Formula	Space group	Theory	Remark	Result
L12 Ni3Ge	-	DFT (PBEsol)	without LO-TO splitting	top optical phonon 297 cm-1
Mg3Sc4Zr	P4/mmm	rVV10	doubtful: it includes the strain energy of another functional's geometry	energy of formation -0.03 eV/atom